Compound, Space group, System, Theory, Result
Ti2CuAl3, P63/mmc, -, r2SCAN meta-GGA, mean density of states in a window of roughly ±0.4 eV centred on EF 0.531 states/eV per atom; near-EF spin polarization -32.08 %; maximum local spin moment 0.743 Bohr magnetons
beta-MoGe2, I4/mmm, "Cd substituting for Ge, 5.56% Cd", DFT (PBEsol), mean density of states in a window of roughly ±0.4 eV centred on EF 0.331 states/eV per atom
AgMo5NbPt, "Pmm2, no. 25", "neutral point defect Mo(Nb), 32-atom cell", DFT (PBEsol), mean density of states in a window of roughly ±0.4 eV centred on EF 0.966 states/eV per atom
Zr4P3S, R-3m, "neutral P-on-S antisite, 32-atom cell", HSE06 hybrid DFT, mean density of states in a window of roughly ±0.4 eV centred on EF 0.362 states/eV per atom